{"compound": "Ni2C", "space_group": "P-62m", "method": "N12", "formation energy [eV/atom]": 0.27}
{"compound": "A15 Ta3Au", "space_group": "Pm-3n", "method": "rMS-RPBEl", "density of states within about 0.2 eV of the Fermi level [states/eV per atom]": 1.454}